With PBEsol, we obtain for a neutral tin antisite on the selenium site (Sn_Se) in LaSnSe [I4/mmm] (30-atom cell) a density of states within about 0.4 eV of the Fermi level of 0.380 states/eV per atom.

Calculations on Cu substituting for Al in hcp Al [P63/mmc] (1 in 36) with PBEsol (remark: doubtful) yield a density of states within about 0.4 eV of the Fermi level of 0.379 states/eV per atom.

With r2SCAN, we obtain for a neutral rhodium antisite on the silicon site (Rh_Si) in MgRhSi2 [Cmcm] (32-atom cell) a density of states within about 0.4 eV of the Fermi level of 0.301 states/eV per atom.

Calculations on tin at the indium position (Sn_In) (site 2 of 5) in Sr2MgIn7 [P-4m2] (1 in 28) with MS-PBEl yield a density of states within about 0.4 eV of the Fermi level of 0.308 states/eV per atom.

With r2SCAN-L, we obtain for a neutral aluminum vacancy (V_Al) in ordered Hf2Ga0.5Al0.5N [P-6m2] (32-atom cell) a density of states within about 0.4 eV of the Fermi level of 0.401 states/eV per atom.

With HSE06, we obtain for a neutral sulfur vacancy (V_S) in Ti4InN2S [P-6m2] (32-atom cell) a density of states within about 0.4 eV of the Fermi level of 0.439 states/eV per atom.

With vdW-DF3-opt1, we obtain for La2IrPd [P4/mmm] a density of states within about 0.4 eV of the Fermi level of 0.608 states/eV per atom.

Calculations on tin at the gallium position (Sn_Ga) in MoMnGaC [P-3m1] (1 in 8) with r2SCAN yield a density of states within about 0.4 eV of the Fermi level of 0.437 states/eV per atom, a spin polarisation near the Fermi level of -21.13 %, a net spin moment of the cell of 18.63 μB and a largest spin moment on one atom of 2.577 μB.